Simulation summary

At the PBE level, tetragonal CoNiAl2 (#123) shows an atomic volume of 11.9 Å³/atom. According to HSE06@PBE, orthorhombic SnGe2O6 (#21) (fixed SnSi2O6 cell) has a theoretical bandgap energy of 4.81 eV. At the r2SCAN level, orthorhombic AgLiTa2S6 (#65) shows a largest Ta–ligand distance in the first coordination shell of 2.443 Å. At the TPSS level, cubic ZrN (#225) (fixed NbN cell) (remark: without LO-TO splitting) shows a highest Γ-point phonon frequency of 608 cm⁻¹. At the PBE+D3(BJ) level, CsRbSnI6 (F-43m) (remark: without LO-TO splitting) shows a highest Γ-point phonon frequency of 155 cm⁻¹. According to vdW-DF-cx, tetragonal K3NbO8 (#121) (fixed Rb3NbO8 cell) has a conduction-band effective mass of 2.31 m_e. According to r2SCAN, trigonal Cu2InGaO4 (#164) has a softest optical mode frequency at q = 0 (negative if unstable) of 32.45 cm⁻¹. According to PBEsol, orthorhombic AgCu3Ni2Sn2 (#38) has a D(E) averaged from about 0.2 eV below to about 0.2 eV above E_F of 0.466 states/eV per atom. According to PBE+SOC, orthorhombic PtPdGeSi (#26) ([001] axis strained uniaxially by +1.6%) has a D(E) averaged from about 0.2 eV below to about 0.2 eV above E_F of 0.253 states/eV per atom. At the PBE level, rhombohedral LiNb2AgO6 (#155) shows an atomic volume of 11.8 Å³/atom. At the PBEsol+D3(BJ) level, a sheet of Ga4TeSeS2 (+2% biaxial strain in its plane) (remark: doubtful) shows an electron affinity of 4.28 eV. According to PBE, monoclinic Zr3GeO8 (#8) (remark: doubtful) has a conduction-band effective mass of 1.11 m_e. According to rev-vdW-DF2, monoclinic WMoSe2Te2 (#8) ([010] axis strained uniaxially by -1.2%) has a largest Mo–ligand distance in the first coordination shell of 2.731 Å and a ⟨ε_⊥⟩ of 0.239 %. According to RPBE, hexagonal Mo2CoNiP2 (#189) (at 4.5 gigapascals) has a D(E) averaged from about 0.4 eV below to about 0.4 eV above E_F of 0.629 states/eV per atom. At the PET-OMat-S (machine-learned potential) level, orthorhombic TaW (#65) (remark: without LO-TO splitting) shows a highest Γ-point phonon frequency of 185 cm⁻¹. At the PET-OMat-S (machine-learned potential) level, orthorhombic BeCd2SSe2 (#44) shows a formation energy of -0.65 eV atom⁻¹.